1. dissociation of adsorbed CH3CC into adsorbed CH2CC and H on the Ni/Si-terminated NiSi(111) surface: r2SCAN+rVV10//rev-vdW-DF2 (remark: not checked against measurements) reaction energy (each species adsorbed separately) -0.50 eV
2. hydrogen segregated at the Rh(111)∥Ti(0001) coincidence interface, lowest-energy interstitial site, 1 solute atom per 1.00 nm², 16:13 surface-cell match, 13.9° rotation, Ti strains of 1.6% and 1.6%: DFT (r2SCAN) (remark: not checked against measurements; an idealized interface, with no sites tried inside the Ti) segregation energy from an interstitial site in bulk Rh (negative if bound) -1.03 eV
3. zinc-blende GaAs, V_Ga-mediated Ti_Ga diffusion, path: the lowest for long-range travel, charge -2: DFT (r2SCAN) (remark: a rival form or path lies close; this method missed its lab check) migration volume (positive if pressure raises the barrier) 1.8 Å³, slope of the migration barrier with tensile biaxial strain in the (001) plane (minimum over orientations) -44 meV/%, slope of the migration barrier with tensile biaxial strain in the (001) plane (maximum over orientations) 37 meV/%, slope of the migration barrier with tensile strain under uniaxial stress along [110] (minimum over orientations) -39 meV/%, slope of the migration barrier with tensile strain under uniaxial stress along [110] (maximum over orientations) 31 meV/%
4. amorphous mixed oxide of indium, gallium and zinc in the atomic proportions 2:3:1, In atom (neighbours O at 2.10, 2.12, 2.19, 2.23, 2.26 and 2.38 Å; nearest metal Ga at 2.98 Å; 4.91 Å from the defect) at an O vacancy (charge +1; the missing O was bonded to 2 Ga and 1 Zn; nearest metals Ga at 1.8 Å, Zn at 2.0 Å, In at 2.5 Å, Ga at 3.0 Å and Zn at 3.2 Å): LAK on r2SCAN geometries (remark: not checked against measurements; a learned potential made the glass; it may ionize in a larger cell; the isotropic part lacks core polarization; this form is never the stable one in HSE06) isotropic ¹¹⁵In hyperfine coupling 181 MHz, principal ¹¹⁵In hyperfine value (smallest in size) 178 MHz, principal ¹¹⁵In hyperfine value (middle in size) 178 MHz, principal ¹¹⁵In hyperfine value (largest in size) 186 MHz
5. rutile TiO2, (100) film strained 50% of the way to the lattice of SnO2, space group Pnn2, the ideal rutile cell's axes, single domain at 0 K and fixed strain: r2SCAN+rVV10 with PBEsol's Born charges and ε∞ (remark: this method missed its lab check; the cell is polar, so this may be a frozen ferroelectric's response; undoped rutile TiO2 comes out much too soft) mean static permittivity 116, static permittivity normal to the film 110, static permittivity along a 110, static permittivity along b 154, static permittivity along c 84.6
6. the gas-phase dissociative ionization e⁻ + IrF(CO)3 → IrF(CO)2⁺ + CO + 2 e⁻: r2SCAN-D4//ωB97X-D3(BJ) (remark: not checked against measurements) thermochemical threshold energy at 0 K 11.20 eV
7. polar orthorhombic (Pca21) ZrO2 with Y on 6.25% of the cation sites and compensating vacancies on 1.56% of the O sites, (111) film at -1% biaxial strain, one quasi-random Zr30Y2O63 cell, uniform polarization reversal with oxygen crossing the cation planes, through Pbcm: DFT (r2SCAN) (remark: the same calculation in r2SCAN+rVV10 missed its lab check; real films switch at far lower fields) intrinsic coercive field from the path's steepest slope (forward) 15.4 MV/cm, intrinsic coercive field from the path's steepest slope (backward) 14.5 MV/cm
8. aqueous cleavage of the Si-Ge bond of Si(OSiH3)3-GeH3 (a cluster model of SiGe under its native oxide) by F⁻, explicit solvation by 3 further H2O, 1 mol dm⁻³ etchant, by an associative mechanism: LC-ωPBE-D3(BJ)/SMD//B3LYP-D4 (remark: this method missed its lab check; the change with temperature is unreliable; rough, as its top isn't a saddle; ωB97M-V's barriers for Ge and SiGe are far above those from measured etch rates) log10 of the Eyring rate per bond in s⁻¹ (80 °C, 1 mol/L of etchant) 0.8
9. atomic O adsorbed on Ru(10-15) precovered with 1.8 (EtCp) per nm², 1.69 nm² cell: RPBE//rev-vdW-DF2 (remark: the same calculation in rev-vdW-DF2 missed its lab check on clean surfaces) formation energy (against H2O(g) and H2(g)) -0.51 eV
10. gas-phase dissociative electron attachment e⁻ + Sn(CH2SiMe3)Cl3 → Sn(CH2SiMe3)Cl2⁻ + Cl: B2GP-PLYP-D3(BJ)//ωB97X-D3(BJ) (remark: not checked against measurements) thermochemical threshold energy at 0 K 0.53 eV
11. reaction MoCp(CO)2* → Mo(CO)2* + (Cp)* on Mo(110) precovered with 11.4 O per nm², surface cell area 1.75 nm²: r2SCAN+rVV10//rev-vdW-DF2 (remark: the same calculation in rev-vdW-DF2 missed its lab check on clean surfaces' barriers; the layer rearranges into a higher form than its reference, and a lower one may exist; the layer has a lower arrangement that the search missed; the barrier may be far too high, as the path may not begin at the reactant's lowest pose) reverse activation barrier from the separately adsorbed products 2.53 eV
12. gas-phase dissociative attachment (e + SeBr(NH2) → NH2⁻ + SeBr): ωB97M-V//ωB97X-D3(BJ) (remark: not checked against measurements) thermochemical threshold energy at 0 K 1.84 eV
13. Zr3NiO (Cmcm), r2SCAN structure, axes a < c < b: r2SCAN + Boltzmann transport with a constant relaxation time (remark: this method missed its lab check on Hall coefficients for a constant mean free path; a component's sign depends on the scattering that is assumed) ordinary weak-field Hall coefficient at 295 K (negative if electron-like) (field along a) -1.51 ×10⁻¹⁰ m³/C, ordinary weak-field Hall coefficient at 295 K (negative if electron-like) (field along b) -1.44 ×10⁻¹⁰ m³/C, ordinary weak-field Hall coefficient at 295 K (negative if electron-like) (field along c) -0.841 ×10⁻¹⁰ m³/C, ordinary weak-field Hall coefficient at 295 K (negative if electron-like) (averaged over directions) -1.27 ×10⁻¹⁰ m³/C
14. low-density amorphous InGaZnO4 (4.75 g/cm³), Ga atom (bonded to 4 O; 3.95 Å from the defect) at interstitial H (charge +1; as a hydroxyl; nearest metals Ga at 2.6 Å, In at 2.8 Å, Ga at 2.9 Å, Zn at 3.0 Å and Zn at 3.4 Å): HSE06 on r2SCAN geometries (remark: such values missed their lab check; a learned potential made the glass) quadrupole coupling C_Q of ⁷¹Ga -18.9 MHz
15. alpha-MoSi2, S_Mo: DFT (PBEsol) (remark: not checked against measurements) lowest principal value of the elastic dipole (positive if it expands the crystal) 7.6 eV, middle principal value of the elastic dipole (positive if it expands the crystal) 7.6 eV, highest principal value of the elastic dipole (positive if it expands the crystal) 11.8 eV
16. free pair of neutral boron and argon atoms, lowest electronic state found, relative to the separated-atom limit: scalar-relativistic MP2 (remark: not checked against measurements) interaction energy (2.2 Å apart) 0.577 eV, interaction energy (2.4 Å apart) 0.311 eV, interaction energy (2.6 Å apart) 0.152 eV, interaction energy (2.8 Å apart) 0.063 eV, interaction energy (3 Å apart) 0.017 eV
17. LuSi (Cmcm), (111)-oriented single crystal, current in the (111) plane at 90° to [1-10], completely diffuse boundary scattering at the surfaces: r2SCAN + a Boltzmann size-effect model (remark: not checked against measurements; its bulk resistivity comes from a calculation that missed its lab check) thin-film resistivity at 295 K (5 nm thick) 59.1 μΩ cm, thin-film resistivity at 295 K (10 nm thick) 45.1 μΩ cm, thin-film resistivity at 295 K (20 nm thick) 37.3 μΩ cm
18. tetragonal (P42/nmc) phase of HfO2 doped with Sc on 12.5% of cation sites, with 3.12% of the O sites vacant for charge compensation, epitaxially strained to the (111) plane of the polar phase at +2% biaxial strain, in its own lowest-energy orientation, single Hf28Sc4O62 SQS: DFT (r2SCAN) (remark: not checked against measurements; the tetragonal cell is distorted, and is tetragonal only on average) mean optical permittivity 4.62
19. gas-phase reaction SiMe3(OiPr) → SiMe3 + OiPr: a collision-limit estimate on ωB97M(2)//PBE0-D3(BJ) (remark: not checked against measurements) log10 of an upper bound on the high-pressure rate constant in s⁻¹ (200 °C) -35.9, log10 of an upper bound on the high-pressure rate constant in s⁻¹ (300 °C) -26.1, log10 of an upper bound on the high-pressure rate constant in s⁻¹ (400 °C) -19.3
20. GaN (P63mc), Sb substituting for N at the I2 intrinsic stacking fault on (0001), net charge 0 e: DFT (r2SCAN) Bader charge of Sb (on the site nearest the fault plane) -0.67 e, distance from Sb to its nearest atom (on the site nearest the fault plane) 2.365 Å, Bader charge of Sb (far from the fault) -0.71 e, distance from Sb to its nearest atom (far from the fault) 2.37 Å, relaxation volume (far from the fault) 24.5 Å³
21. wurtzite ZnO, Mg_Zn-In_Zn pair, charge +1, atom: In with 4 O at 2.06 to 2.07 Å, part of the defect: PBEsol ΔSCF on r2SCAN geometries (remark: such values missed their lab check, which had only other elements) core-level In 3d binding-energy shift (relative to In on Zn's site at charge +1) 0.01 eV
22. SiH3Cl* → SiH2Cl* + H* on the Si-terminated Mo3Si(110) surface: harmonic transition-state theory on r2SCAN+rVV10//rev-vdW-DF2 (remark: the same calculation in rev-vdW-DF2 missed its lab check on barriers) log10 of the forward rate constant in s⁻¹ (200 °C) 9.9, log10 of the forward rate constant in s⁻¹ (300 °C) 10.6, log10 of the forward rate constant in s⁻¹ (400 °C) 11.0, log10 of the reaction probability per collision from the gas (300 °C) 0.0
23. Al2O3/SiO2 bilayer on (001) silicon, O atom (bonded to 3 Al at 1.76 to 1.88 Å; 3.8 Å into the amorphous Al2O3 from the SiO2/Al2O3 interface nearest the channel's lower face) in a stack: hybrid DFT (HSE06) (remark: one small model of the interface) intrinsic-atomic-orbital (IAO) charge of O (ground state) -0.90 e
24. InP (F-43m) with Si on 3.7% of the In sites (7.3×10²⁰ cm⁻³), periodic array of neutral dopants, at the undoped r2SCAN+rVV10 lattice, no spin-orbit coupling: HSE06 on r2SCAN geometries (remark: not checked against measurements) Fermi level above the conduction band edge (undoped host with as many electrons in rigid bands) 1.006 eV, density of states at the Fermi level (undoped host with as many electrons in rigid bands) 4.7e+21 per eV per cm³
25. cleavage of the Si-N bond in Si(NHSiH3)2F-NHSiH3 (Si3N4 cluster model) by aqueous HF in the presence of HCl, associative route in 1 M pre-associated etchant with 3 extra explicit solvent waters: r2SCAN-D4/SMD//B3LYP-D4 (remark: this method missed its lab check) Gibbs energy of the reactant complex relative to the separated reactants (25 °C) 19.8 kJ/mol, Gibbs energy of the first transition state relative to the separated reactants (Si-F forms, 25 °C) 27.8 kJ/mol, Gibbs energy of the first intermediate relative to the separated reactants (adduct, 25 °C) -16.7 kJ/mol, Gibbs energy of the second transition state relative to the separated reactants (H transfer, 25 °C) -16.3 kJ/mol, Gibbs energy of the second intermediate relative to the separated reactants (adduct, 25 °C) -23.4 kJ/mol, Gibbs energy of the third transition state relative to the separated reactants (Si-O forms, 25 °C) -8.1 kJ/mol
26. clean Si(001)-2×1, reaction SiH3Cl(g) → SiH2Cl* + H* (dissociative adsorption; SiH2Cl goes to the Ge atom and H to the Si atom) at the two atoms of one dimer (bare Si and bare Ge), 2.36 nm² cell: HSE06-D3(BJ)//r2SCAN+rVV10 (remark: not checked against measurements) adsorption energy before reaction (negative if bound) -0.59 eV, reaction energy (from the separated reactants to the product) -2.13 eV
27. Ta(NH2)(HF)F4(ads) → Ta(NH2)F4(ads) + HF(ads) on ε-TaN(10-11) (N termination): r2SCAN+rVV10//rev-vdW-DF2 (remark: the same calculation in rev-vdW-DF2 missed its lab check; the barrier may be far too high, as the path may not begin at the reactant's lowest pose; no saddle, as the path falls straight to the products; a reactant or product has no intact minimum) energy of the proposed path's top above the adsorbed reactant 1.13 eV
28. one O atom filling a single Si vacancy in the uppermost plane of the Co/Si-terminated CoSi2 (110) facet, relaxed O position: off-site: r2SCAN+rVV10 on rescaled rev-vdW-DF2 geometries (remark: the same calculation in rev-vdW-DF2 missed its lab check on pure metals; metastable, as the impurity lies lower away from the site) substitution energy (O taken from gaseous H2O minus H2, Si returned to solid Si) 1.37 eV, segregation energy (from the like site 3.8 Å deep, negative if this site is favored) -1.75 eV
29. amorphous SiO2 with 4.1 OH per nm², reaction APTES → C9H22NO3Si* + H* (by N-H scission, opening one of the surface's Si-O bonds; APTES = (3-aminopropyl)triethoxysilane), 1.45 nm² cell, gas at 10 Pa: transition-state theory on HSE06-D3(BJ)//r2SCAN+rVV10 (remark: r2SCAN+rVV10 missed its lab check on sticking probabilities; a lower path may exist; one patch of a glass that a learned potential made; the slab has a lower form; with estimated vibrations) log10 of the rate constant of the reaction from the adsorbed state in s⁻¹ (250 °C) 1.2
30. hydroxylated monoclinic ZrO2(-111), with 4.5 bridging OH per nm², reaction [C5H13O2Si]* + HfCl4 → Cl* + [C5H13O2Si]HfCl3* at a full inhibitor layer of trimethoxy(propyl)silane (bound by Si(nPr)(OMe)3 + H* → SiC5H13O2* + CH4O; 2.3 per nm²), less one molecule per cell,, 1.33 nm² cell: r2SCAN+rVV10 (remark: not checked against measurements; other bonds change too) reaction energy (from the separated reactants to the adsorbed products) -1.21 eV
31. gaseous Cr(PF3)3: ωB97M(2)//PBE0-D3(BJ) (remark: a ground state's spin is unsure) energy of the singlet relative to the quintet -85.0 kJ/mol, energy of the triplet relative to the quintet 25.0 kJ/mol
32. AlH(CH3)2/CoAl(110) with mixed Al/Co termination: rev-vdW-DF2 (remark: this method missed its lab check; some starts fell apart, so it may be short-lived) adsorption energy (negative if bound) -2.56 eV, formation energy (against Al(s), CH4(g) and H2(g)) -0.77 eV